Simulation summary

PBEsol on HSE06 geometries gives an O vacancy neighboring Si incorporated on the Hf sublattice (V$_{O}$–Si$_{Hf}$) in HfO$_2$ in Pca2$_1$, #29 (charge -3, spin 1/2, on the O site with 3 Hf at a mean 2.10 Å, about C1 symmetry, nucleus: Hf with 6 O at 2.08 to 2.76 Å and 1 Si at 2.59 Å, 2.59 Å from the atom with the most spin) (remark: the electron may be partly the host's own) a net spin on the atom (in its Voronoi cell) of 0.214 electrons.